Q: What does DFT (r2SCAN) give for a N_O center (site 1 of 9) in GaAlO3 in No. 8 (1 of 27 replaced)?
A: The energy of substitution is 4.7 eV.

Task: estimate the rVV10 result for a vanadium dopant on a tungsten site in WMo2Se2Te4 in No. 187 (1 of 4 replaced).
Answer: energy of substitution -0.6 eV